First-principles data

Calculations on the reaction SiH3Cl* → SiH3* + Cl* on Si-terminated NiSi2(111) precovered with 3.3 (EtCp) per nm² (surface cell area 1.54 nm²) with rev-vdW-DF2 (remark: the layer has a lower arrangement that the search missed; the barrier may be too high, as the path starts above the reactants' lowest state; the surface itself rearranges; the search may have missed a lower arrangement of the layer) yield a TS Si···Cl distance (bond cleavage) of 2.60 Å, a magnitude of the imaginary frequency at the transition state in the rigid-slab approximation of 151 cm^-1, a net QTAIM charge on the adsorbate in the transition state of -0.33 e and a ZPE difference between transition state and initial state of -0.04 eV.
Calculations on Cl atom transfer from adsorbed SiCl$_{2}$OH to the Si-terminated (112) surface of tetragonal MoSi$_{2}$, leaving SiClOH* with rev-vdW-DF2 (remark: the saddle has no imaginary mode on a rigid slab) yield a TS Si···Cl distance (bond cleavage) of 2.63 Å, a net QTAIM charge on the adsorbate in the transition state of -0.62 e and a ZPE difference between transition state and initial state of -0.02 eV.
Calculations on the surface step SiClOC(CH$_{3}$)(CHC(CH$_{3}$)(O))* → SiOC(CH$_{3}$)(CHC(CH$_{3}$)(O))* + Cl* on the Co/Si-terminated CoSi(100) surface with rev-vdW-DF2 (remark: a lower path, on which other bonds change too, may exist) yield a TS Si···Cl distance (bond cleavage) of 2.85 Å, a magnitude of the imaginary frequency at the transition state in the rigid-slab approximation of 102 cm^-1, a net QTAIM charge on the adsorbate in the transition state of -1.01 e and a ZPE difference between transition state and initial state of -0.02 eV.
Calculations on SiHCl* → SiH* + Cl* on C49 TiSi$_{2}$(021) (Si-terminated, a < c < b setting) with rev-vdW-DF2 yield a TS Si···Cl distance (bond cleavage) of 2.50 Å, a magnitude of the imaginary frequency at the transition state in the rigid-slab approximation of 103 cm^-1, a net QTAIM charge on the adsorbate in the transition state of -0.46 e and a ZPE difference between transition state and initial state of -0.03 eV.
With rev-vdW-DF2, we obtain for SiCl$_{2}$(ads) → SiCl(ads) + Cl(ads) on Si-terminated CoSi$_{2}$(111) a TS Si···Cl distance (bond cleavage) of 2.74 Å, a magnitude of the imaginary frequency at the transition state in the rigid-slab approximation of 102 cm^-1, a net QTAIM charge on the adsorbate in the transition state of -0.42 e and a ZPE difference between transition state and initial state of -0.03 eV.
Calculations on SiCl$_{3}$(ads) → SiCl$_{2}$(ads) + Cl(ads) on Si-terminated Mo$_{3}$Si(110) with rev-vdW-DF2 yield a TS Si···Cl distance (bond cleavage) of 3.01 Å, a magnitude of the imaginary frequency at the transition state in the rigid-slab approximation of 91 cm^-1, a net QTAIM charge on the adsorbate in the transition state of -0.66 e and a ZPE difference between transition state and initial state of -0.02 eV.
Calculations on the surface reaction SiClN(C(CH$_{3}$)(NCH$_{3}$))(CH$_{3}$)(ads) → SiN(C(CH$_{3}$)(NCH$_{3}$))(CH$_{3}$)(ads) + Cl(ads) on δ-Ni$_{2}$Si(100) (Ni termination, b < a < c setting) with rev-vdW-DF2 (remark: the surface itself rearranges) yield a TS Si···Cl distance (bond cleavage) of 2.65 Å, a magnitude of the imaginary frequency at the transition state in the rigid-slab approximation of 27 cm^-1, a net QTAIM charge on the adsorbate in the transition state of -0.08 e and a ZPE difference between transition state and initial state of 0.00 eV.